DFT results

* tetragonal BaPt2As2 (I4/mmm), neutral H in an interstitial position, pure-element reservoirs, 25-atom supercell: r2SCAN formation enthalpy -0.24 eV
* monoclinic Sr2ScTiO6 (C2/m), neutral O vacancy defect (4-fold site), pure-element reservoirs, 30-atom supercell: PBEsol (remark: doubtful) formation enthalpy -0.37 eV
* trigonal Ru3PtNi3Ge4 (P3m1), neutral antisite Ru on the Ge sublattice (8-fold site), pure-element reservoirs, 33-atom supercell: BEEF-vdW (remark: doubtful: it includes the strain energy of another functional's geometry) formation enthalpy 1.74 eV
* Y5Co2Pt (Fmmm), neutral Pt-on-Co antisite, 32-atom cell, from the pure elements: SevenNet-0 (machine-learned potential) formation enthalpy -2.01 eV
* tetragonal CaCu2Bi2O4Se2 (I4/mmm), neutral Bi vacancy defect, pure-element reservoirs, 33-atom supercell: rVV10 formation enthalpy 7.12 eV
* Ga2Al5PAs6 (Cm), neutral Ga-on-Al antisite (site 5 of 5), 28-atom cell, from the pure elements: PBEsol formation enthalpy 0.26 eV
* SrCrF4 (I4/mcm), neutral F vacancy, 24-atom cell, from the pure elements: HSE06 formation enthalpy 6.03 eV
* tetragonal Mg2Cd3ZnTe6 (P-4m2), neutral Mg vacancy defect, pure-element reservoirs, 24-atom supercell: PBEsol (remark: doubtful) formation enthalpy 3.63 eV
* In6GaSb7 (P1), neutral Sb vacancy (site 1 of 7), 28-atom cell, from the pure elements: optB88-vdW (remark: doubtful: it includes the strain energy of another functional's geometry) formation enthalpy 1.63 eV
* hexagonal TaWS4 (P-6m2), neutral S vacancy defect (next to 3 W), pure-element reservoirs, 24-atom supercell: optB88-vdW formation enthalpy 4.12 eV
* orthorhombic Nb14WPt (Cmmm), neutral C in an interstitial position, pure-element reservoirs, 32-atom supercell: PBEsol formation enthalpy -0.33 eV
* Mg14GaSn (Amm2), neutral Mg vacancy (site 5 of 7), 32-atom cell, from the pure elements: r2SCAN formation enthalpy 0.75 eV
* Mn10Ge3Si3 (P-62m), neutral Ge-on-Si antisite, 32-atom cell, from the pure elements: MACE-MPA-0 (machine-learned potential) formation enthalpy 0.68 eV
* La2Pt2Pd4B (I4/mmm), neutral La vacancy, 36-atom cell, from the pure elements: PET-OMAD-S (machine-learned potential) formation enthalpy 2.75 eV
* Pb2CdSe2Te (Immm), neutral Se-on-Cd antisite, 30-atom cell, from the pure elements: LDA (remark: doubtful: it includes the strain energy of another functional's geometry) formation enthalpy 1.47 eV
* monoclinic Ti5Pt4NiGe5 (Cm), neutral Ge vacancy defect (site 2 of 5), pure-element reservoirs, 45-atom supercell: vdW-DF-cx (remark: doubtful: it includes the strain energy of another functional's geometry) formation enthalpy 4.26 eV
* rhombohedral Bi4As3 (R-3m), neutral Bi vacancy defect (6-fold site), in the bismuth-rich limit, using a cell of 28 atoms: HSE06 (remark: doubtful: it includes the strain energy of another functional's geometry) formation enthalpy 0.07 eV
* orthorhombic TaPtTe5 (Cmcm), neutral antisite Te on the Pt sublattice, pure-element reservoirs, 42-atom supercell: rVV10 (remark: doubtful) formation enthalpy 2.16 eV
* tetragonal LaZrAs (P4/nmm), neutral As vacancy defect, pure-element reservoirs, 24-atom supercell: PBEsol formation enthalpy 4.70 eV
* tetragonal La2CuZn4Al3 (P-4m2), neutral antisite Cu on the Al sublattice (5-fold site), pure-element reservoirs, 30-atom supercell: PBEsol formation enthalpy 0.62 eV
* tetragonal In3Ga3Al2P8 (P-4), neutral antisite P on the Ga sublattice (site 2 of 2), pure-element reservoirs, 32-atom supercell: PBEsol formation enthalpy 2.43 eV
* tetragonal CaMgNiGe2 (I-4m2), neutral antisite Mg on the Ni sublattice, pure-element reservoirs, 25-atom supercell: HSE06 (remark: doubtful: it includes the strain energy of another functional's geometry) formation enthalpy -0.14 eV
* tetragonal Rh2Ni2AsP (P4mm), neutral antisite Rh on the As sublattice, pure-element reservoirs, 24-atom supercell: r2SCAN (remark: doubtful: it includes the strain energy of another functional's geometry) formation enthalpy 3.63 eV
* WTiSn2S8 (C2/m), neutral S vacancy (next to 2 Sn and 1 Ti), 24-atom cell, from the pure elements: PET-OMat-S (machine-learned potential) formation enthalpy 0.33 eV
* tetragonal Ti8N4O (P-4m2), neutral Ti vacancy defect (next to 1 N and 2 O), pure-element reservoirs, 26-atom supercell: revTPSS (remark: doubtful: it includes the strain energy of another functional's geometry) formation enthalpy 2.77 eV
* tetragonal Ti2SiAs3 (P-4m2), neutral O in an interstitial position, pure-element reservoirs, 24-atom supercell: HSE06 (remark: doubtful: it includes the strain energy of another functional's geometry) formation enthalpy -1.48 eV
* triclinic Ti2Ta4Nb (P-1), neutral antisite Ta on the Nb sublattice, pure-element reservoirs, 35-atom supercell: r2SCAN+SOC (remark: doubtful: it includes the strain energy of another functional's geometry) formation enthalpy 0.07 eV
* Ca4ZnAl (P4/mmm), neutral Al-on-Ca antisite (4-fold site), 24-atom cell, from the pure elements: PBEsol formation enthalpy -0.02 eV
* orthorhombic Y2ScNiCu2Al3 (Amm2), neutral Cu vacancy defect, pure-element reservoirs, 36-atom supercell: r2SCAN formation enthalpy 0.97 eV
* monoclinic Au4Cu3In (C2/m), neutral antisite Cu on the Au sublattice, pure-element reservoirs, 32-atom supercell: r2SCAN formation enthalpy 0.29 eV
* trigonal Ni3Au3InSn5 (P3m1), neutral antisite Au on the Ni sublattice (site 2 of 3), pure-element reservoirs, 36-atom supercell: HSE06 (remark: doubtful: it includes the strain energy of another functional's geometry) formation enthalpy 0.59 eV
* monoclinic Fe2Pt4Ni3 (C2/m), neutral Fe vacancy defect, pure-element reservoirs, 36-atom supercell: PBEsol formation enthalpy 1.90 eV